* hexagonal indium(III) phosphide [P6_3mc], (0001) I3 (T2) stacking fault, with a periodicity of 55 Å: TASK on r²SCAN geometries (remark: not checked against measurements) calculated band gap without the fault 1.904 eV
* gas-phase reaction Al(CH3CH(CH3)O)(N(CH3)2)2 → AlH(CH3CH(CH3)O)(N(CH3)2) + CH3NCH2: transition-state theory on ωB97M(2)//PBE0-D3(BJ) with Lindemann falloff (remark: the same calculation in ωB97M-V missed its lab check on main-group rates) log10 of the rate constant in s⁻¹ (300 °C, in 100 Pa of N2) -3.4
* aqueous HF + H3O⁺ etch step on an oxidized Zr nitride surface (cluster Zr(OH)3-NHZr(OH)3, Zr-N bond broken), 3 additional explicit water molecules, 1 M preassociated etchant, incoming ligand binds to the metal first: r²SCAN-D4/SMD//B3LYP-D4 (remark: this method missed its lab check; rough, as its top isn't a saddle; the metal has fewer neighbors than in many solids, so may react far more easily than its film; the metal may hold too few waters; ωB97M-V's barriers on metals are below measured ones; forms with a further bridge, which can be much lower, were left out) Gibbs energy barrier at 25 °C (largest rise from the reactants or any minimum reached first) 53.2 kJ/mol, log10 of the Eyring rate per bond in s⁻¹ (25 °C, 1 mol/L of preassociated etchant) 3.5
* vacuum-separated Hf0.5Zr0.5O2 (001) slab containing 7 cation layers and constructed from the monoclinic structure (space group P21/c), alternating Hf/Zr atomic layers, clean surfaces: one-shot HSE06 on r²SCAN+rVV10 orbitals and geometries (remark: not checked against measurements; the k-mesh can miss a band edge) ionisation energy (face with the higher vacuum level) 8.08 eV, ionisation energy (face with the lower vacuum level) 7.96 eV, electron affinity (face with the higher vacuum level) 3.01 eV, electron affinity (face with the lower vacuum level) 2.90 eV, calculated band gap (counting any surface states) 5.06 eV
* O vacancy with 2 N in place of 2 O beside it near the interface of amorphous Al2O3 on amorphous In3GaZn2O8, at a depth of 0.4 Å in amorphous Al2O3 from interface 1: HSE06 (remark: one site in one model; shallow levels aren't counted; a broken-symmetry spin state) stable charge with the Fermi level at the VBM of amorphous In3GaZn2O8 2 e, stable charge with the Fermi level at the CBM of amorphous In3GaZn2O8 0.00 e
* Se(SiMe3)2 adsorbed on hydroxylated α-Al2O3(0001), with 15.3 bridging OH per nm², undissociated, 0.73 molecules/nm²: r²SCAN+rVV10 deformation energy of the surface 0.02 eV, deformation energy of the adsorbate 0.10 eV, interaction energy of the deformed adsorbate and surface -1.00 eV, nonlocal dispersion term of the adsorption energy -0.55 eV
* amorphous SiO2 after drying, with 1.4 free OH/nm² and exposed, strained Si centers, intact adsorbed aniline, coverage = 0.69/nm2: r²SCAN on r²SCAN+rVV10 geometries (remark: one small patch, and a learned potential made the glass; the surface is metastable, as it has a lower form) shift of the vacuum level by the adsorbate (relative to the adsorbate-free surface) -0.96 eV
* diamond cubic Si [Fd-3m], Au on Si's site next to In on Si's site, net spin 2 μB at charge 0 and 1 μB at charge -1: r²SCAN + one-dimensional multiphonon theory with HSE06 coupling (remark: the spin is unsure; a lower electronic state was found; from an extrapolated curve; other routes probably dominate; such values missed their lab check badly, and real capture can be far faster) direct multiphonon capture cross-section at 300 K (electron capture at charge 0) 7.7e-20 cm²
* cubic iridium [Fm-3m], pair of substitutional titanium (replacing iridium) and interstitial nitrogen atoms, 108-atom host supercell, defects separated by 1.87 Å, no host atom adjacent to both, 3 iridium atoms next to the nitrogen: r2SCAN (remark: not checked against measurements) binding energy (positive if they attract) 0.346 eV
* hydroxylated monoclinic ZrO2(-111), with 4.5 bridging OH per nm², reaction O-H* + Hf(NMe2)4 → O-Hf(NMe2)3* + HNMe2 (Hf(NMe2)4 = tetrakis(dimethylamido)hafnium) at a full inhibitor layer of ethanol (bound by EtOH + OH* → C2H5O* + H2O; 4.5 per nm²), less one molecule per cell,, 1.33 nm² cell, gas at 10 Pa: transition-state theory on ωB97M-V//r²SCAN+rVV10 (remark: not checked against measurements; with estimated vibrations) Arrhenius activation energy of the reaction from the adsorbed state (250 °C) 0.13 eV, log10 of the rate constant of the reaction from the adsorbed state in s⁻¹ (250 °C) 11.8, log10 of the reverse rate constant in s⁻¹ (250 °C) 6.3, Arrhenius activation energy of desorption of the gaseous product (250 °C) 0.76 eV, log10 of the rate constant of desorption of the gaseous product in s⁻¹ (250 °C) 11.8, log10 of the reaction probability per collision (250 °C) 0.0
* SrNbO3/t-KNbO3 (P4mm)/SrNbO3 (001) junction with SrO-terminated electrodes at zero bias (short circuit), monodomain ferroelectric of 17 cation planes with NbO2 terminations, cubic-perovskite-type SrNbO3 epitaxially strained to it, atomically sharp interfaces: r²SCAN+rVV10 (remark: the same calculation in HSE06 missed its lab check; sensitive to the k-mesh; carriers spilled into the film in r2SCAN+rVV10, so barriers and fields reflect a pinned band edge, not the interface; rough, as the potential in the film isn't linear) electron barrier (interface that the polarization points away from) -0.48 eV, electron barrier (interface that the polarization points toward) -0.38 eV, hole barrier (interface that the polarization points away from) 2.44 eV, hole barrier (interface that the polarization points toward) 2.34 eV
* clean W(110), reaction MoCl5 → MoCl4* + Cl* at a full inhibitor layer of methanesulfonic acid (bound by MeSO3H → CH3SO3* + ½ H2; 6.1 per nm²), less one molecule per cell,, 10 Pa gas pressure, 1.48 nm² cell: transition-state theory on r²SCAN+rVV10 (remark: not checked against measurements; from a constrained structure, not a true saddle; the inhibitors move aside, over an unknown barrier; with estimated vibrations) Arrhenius activation energy of the reaction from the adsorbed state (400 °C) 2.20 eV, log10 of the prefactor of the reaction from the adsorbed state in s⁻¹ (400 °C) 13.2, log10 of the rate constant of the reaction from the adsorbed state in s⁻¹ (400 °C) -3.3, log10 of the reverse rate constant in s⁻¹ (400 °C) -1.8, log10 of the forward rate per site in s⁻¹, ignoring the reverse reaction (400 °C) -3.3
* (10-10) surface of fluorinated wurtzite-type ZnO, 11.9 F atoms/nm², ligand transfer F* + AlCl(CH3)2 → CH3* + AlFCl(CH3), which hands CH3 to a top Zn atom (originally bonded to 4 F and 1 O), cell area 1.34 nm²: RPBE//r²SCAN+rVV10 (remark: not checked against measurements; the surface is metastable, as it has a lower form) adsorption energy before reaction (negative if bound) -0.59 eV, reaction energy (from the separated reactants to the separated products) -0.20 eV, reaction energy (from the separated reactants to the adsorbed products, before desorption) -0.73 eV, desorption energy of the gaseous product 0.53 eV, reaction energy (from the separated reactants to the separated products, in the surface's lowest form found) -0.64 eV
* wurtzite-type Al0.67Sc0.33N(0001) capacitor with Ti-terminated TiN(111) electrodes at zero bias, 8 cation planes thick, ordered alloy with zigzag chains of the rarer cation, rock-salt TiN strained to fit the film, single domain, with 1/3 N added for each outermost cation at its top interface, polarized away from the top interface: LDA on r²SCAN+rVV10 geometries (remark: not checked against measurements; the electrode is strained by up to 5.6%; an interface reacted; includes any change in the interface's reconstruction) energy change from the stoichiometric interface (relative to N2 at 0 K, uncorrected) -1.48 eV per N added
* gas-phase reaction in which HCl adds oxidatively to the acetylacetonato complex Ir(acac)(CO)2 to produce IrH(acac)Cl(CO)2, acac: acetylacetonate: ωB97X-D3(BJ) reaction entropy at 298 K and 1 bar -139.6 J/(mol K), zero-point contribution to the reaction enthalpy 10.2 kJ/mol
* amorphous 1:3:2 indium-gallium-zinc oxide, Ga atom (bonded to 4 O; 3.39 Å from the defect) at an O vacancy holding one H (charge -1; as H on metal; the missing O was bonded to 3 Ga; nearest metals Ga at 1.4 Å, In at 2.1 Å, Zn at 2.4 Å, Ga at 3.3 Å and Ga at 3.4 Å): LAK on r²SCAN geometries (remark: such values missed their lab check; a learned potential made the glass; metals trap two of the electrons, and in HSE06 such forms are almost never as stable as charge +1) quadrupole coupling C_Q of ⁷¹Ga 17.6 MHz
* β-silicon nitride [P6_3/m], point defect Ag_i, lowest-energy configuration for each charge state: DD-r²SCAN (remark: not checked against measurements) relaxation volume (charge +1, Fermi level at the valence band top) 4.0 Å³, relaxation volume (charge +1, Fermi level at the conduction band bottom) 6.3 Å³, slope of the formation energy with tensile biaxial strain in the (001) plane (charge +1, Fermi level at the valence band top) -181 meV/%, slope of the formation energy with tensile strain under uniaxial stress along [100] (charge +1, Fermi level at the valence band top) -52 meV/%
* gas-phase dissociative ionization e⁻ + InMe(NiPr2) → In(NiPr2) + CH3⁺ + 2 e⁻: r²SCAN-D4//ωB97X-D3(BJ) (remark: not checked against measurements) thermochemical threshold energy at 0 K 10.82 eV
* reaction CH3NH(a) → CH3N(a) + H(a) on RhSi(011) in the MnP structure with Si termination (axes b < a < c): harmonic transition-state theory on rev-vdW-DF2 (remark: this method missed its lab check on barriers) log10 of the forward rate constant in s⁻¹ (200 °C) -3.3, log10 of the forward rate constant in s⁻¹ (300 °C) -0.6, log10 of the forward rate constant in s⁻¹ (400 °C) 1.4, log10 of the backward rate constant in s⁻¹ (300 °C, per site at unit coverages) 9.0
* cubic yttria, Zr_Y-Al_Y, charge -1, C1 symmetry, atom: the defect's Al, with 3 O and 2 Y as neighbours: r2SCAN (remark: the structure may be metastable in r2SCAN) on-site force constant (stiffest axis, with all other atoms held) 19.3 eV/Å², on-site force constant (middle axis, with all other atoms held) 18.9 eV/Å², on-site force constant (softest axis, with all other atoms held) 11.8 eV/Å²
* monoclinic ordered Sc0.125Al0.875N [Cm], point defect P_i, ordered alloy: r2SCAN (remark: the spin is unsure; a lower state may be missing) unpaired electrons (charge +3) 0.0, unpaired electrons (charge +1) 0.0, unpaired electrons (charge 0) 1, unpaired electrons (charge -1) 0.0
* SnCl2(NC4H8)⁺ + Cl + 2e⁻ channel in electron ionization of gaseous SnCl3(NC4H8), ligand: pyrrolidino: PBE0-D3(BJ)//ωB97X-D3(BJ) (remark: not checked against measurements) thermochemical threshold energy at 0 K 11.06 eV
* the gas-phase reaction La(NEt2)3 + H2O → La(NEt2)2(OH) + HNEt2: PBE0-D3(BJ) (remark: not checked against measurements) reaction enthalpy at 298 K -67.5 kJ/mol, reaction entropy at 298 K and 1 bar 50 J/(mol K)
* a shorted capacitor of tetragonal (P4mm) BaTiO3 (001) between RuO2-ended SrRuO3(001) electrodes, 17 cation planes thick, ending in BaO, at -3% biaxial strain, cubic perovskite SrRuO3 strained to fit the film, abrupt single-domain model, planes counted from the interface that the polarization points away from: r²SCAN+rVV10 (remark: not checked against measurements) out-of-plane polar cation-anion offset in cation plane 7 0.18 Å, out-of-plane polar cation-anion offset in cation plane 8 0.19 Å, out-of-plane polar cation-anion offset in cation plane 9 0.18 Å, out-of-plane polar cation-anion offset in cation plane 10 0.19 Å, out-of-plane polar cation-anion offset in cation plane 11 0.18 Å, out-of-plane polar cation-anion offset in cation plane 12 0.19 Å